Computed values

[HSE06] 4H-SiC (No. 186), Mg_{Si} center, 4H polytype, charge 0, spin 1, on the quasi-cubic site of Si, about Cs symmetry, nucleus: C with 4 Si at 1.88 to 1.90 Å, 5.47 Å from the atom with the most spin, mean of 2 alike: isotropic ¹³C hyperfine coupling a = 4.39 MHz, axial ¹³C hyperfine coupling b (A∥ = a + 2b) = 4.53 MHz, net spin on the atom (in its Voronoi cell) = 0.079 electrons, net s spin on the atom (in its PAW sphere) = 0.003 electrons, net p spin on the atom (in its PAW sphere) = 0.050 electrons